DFT results

| Compound | Symmetry | System | Functional | Remark | Result |
|---|---|---|---|---|---|
| Heusler ScPd₂Pb | - | - | r2SCAN+rVV10 | doubtful: it includes the strain energy of another functional's geometry | E_f -0.71 eV per atom |
| Ni₃In₂Bi | P6̄m2, hexagonal | - | HSE06 hybrid DFT | - | density of states within about 0.4 eV of the Fermi energy 0.323 states/eV per atom |
| In7GaSe8 | P3m1 | neutral Ga interstitial, 48-atom cell, from the pure elements | SCAN+rVV10 | doubtful: it includes the strain energy of another functional's geometry | energy of formation 1.61 eV |
| W2Al5 | P4/mbm | neutral Al-on-W antisite, 42-atom cell, W-rich | rSCAN | doubtful: it includes the strain energy of another functional's geometry | energy of formation 0.23 eV |
| Ni₂CuSn | P4/mmm, tetragonal | v_Ni× center, 32 atoms/cell | HSE06 hybrid DFT | - | density of states within about 0.4 eV of the Fermi energy 0.349 states/eV per atom |
| In7GaAs5Sb3 | Pm | neutral As vacancy (site 5 of 5), 32-atom cell, from the pure elements | r2SCAN meta-GGA | - | energy of formation 2.62 eV |
| ZrCuGaGe | P4/nmm, tetragonal | Hᵢ× center, 32 atoms/cell | HSE12 | - | density of states within about 0.4 eV of the Fermi energy 0.337 states/eV per atom |
| Cd2Hg2ZnS5 | I-4m2 | (100) surface, 8.1 Å film | DFT-LDA | - | E_surf 0.54 J m-2 |